Calculated properties

B2GP-PLYP-D3(BJ)//ωB97X-D3(BJ) gives the gas-phase dissociative ionization e⁻ + MnCp(CO)2(PH3) → MnCp(CO)2⁺ + PH3 + 2 e⁻ (remark: not checked against measurements; the double hybrid and the other functionals disagree; a ground state's spin is unsure) a reaction threshold energy from thermochemistry at 0 K of 9.76 eV.
PBE0-D3(BJ)//ωB97X-D3(BJ) predicts that the gas-phase dissociative ionization e⁻ + Ru(NH2)(hfac)(CO)2 → Ru(NH2)(hfac)(CO) + CO⁺ + 2 e⁻ (hfac: hexafluoroacetylacetonato) (remark: not checked against measurements; a ground state's spin is unsure) has a reaction threshold energy from thermochemistry at 0 K of 15.56 eV.
PBE0-D3(BJ)//ωB97X-D3(BJ) gives the gas-phase ion-pair formation e⁻ + Ru(NH2)(hfac)(CO)2 → Ru(NH2)(hfac)(CO)⁻ + CO⁺ + e⁻ (hfac: hexafluoroacetylacetonato) (remark: not checked against measurements) a reaction threshold energy from thermochemistry at 0 K of 13.27 eV.
ωB97M-V//ωB97X-D3(BJ) gives the gas-phase dissociative electron attachment e⁻ + Zn(dmp)2 → Zn(dmp)⁻ (rearranged) + dmp (dmp: 3-dimethylaminopropyl) (remark: not checked against measurements) a reaction threshold energy from thermochemistry at 0 K of 2.85 eV.
r2SCAN-D4//ωB97X-D3(BJ) predicts that the gas-phase ion-pair formation e⁻ + SiCl2(SMe) → SiCl2⁻ + SMe⁺ (rearranged) + e⁻ (remark: not checked against measurements) has a reaction threshold energy from thermochemistry at 0 K of 8.78 eV.
CCSD(T)//ωB97X-D3(BJ) predicts that the gas-phase ion-pair formation e⁻ + GeCl2(NHMe2) → GeCl(NHMe2)⁺ + Cl⁻ + e⁻ (remark: not checked against measurements) has a reaction threshold energy from thermochemistry at 0 K of 6.69 eV.
PBE0-D3(BJ)//ωB97X-D3(BJ) predicts that gas-phase dissociative attachment (e + ZrF4(PH3) → F + ZrF3(PH3)⁻, anion made up of weakly associated fragments) (remark: not checked against measurements) has a reaction threshold energy from thermochemistry at 0 K of 5.93 eV.
r2SCAN-D4//ωB97X-D3(BJ) gives the gas-phase dissociative electron attachment e⁻ + BMe2(tBu) → BMe(tBu)⁻ + CH3 (remark: not checked against measurements) a reaction threshold energy from thermochemistry at 0 K of 4.14 eV.
CCSD(T)//ωB97X-D3(BJ) predicts that the gas-phase dissociative electron attachment e⁻ + AlMe(NMe2)2 → AlMe(NMe2)⁻ + NMe2 (remark: not checked against measurements) has a reaction threshold energy from thermochemistry at 0 K of 2.91 eV.
r2SCAN-D4//ωB97X-D3(BJ) predicts that the gas-phase dissociative ionization e⁻ + Cu(dmae)2 → Cu(dmae)⁺ + dmae + 2 e⁻ (dmae: 2-dimethylaminoethoxo) (remark: not checked against measurements) has a reaction threshold energy from thermochemistry at 0 K of 10.47 eV.
PBE0-D3(BJ)//ωB97X-D3(BJ) predicts that the gas-phase ion-pair formation e⁻ + FeCpEt(CO)2 → FeCpEt(CO)⁻ (rearranged) + CO⁺ + e⁻ (remark: not checked against measurements; the double hybrid and the other functionals disagree) has a reaction threshold energy from thermochemistry at 0 K of 14.34 eV.
PBE0-D3(BJ)//ωB97X-D3(BJ) gives the gas-phase dissociative electron attachment e⁻ + MnCp(CO)2(OH2) → Mn(CO)2(OH2) + Cp⁻ (remark: not checked against measurements; the double hybrid and the other functionals disagree) a reaction threshold energy from thermochemistry at 0 K of 1.81 eV.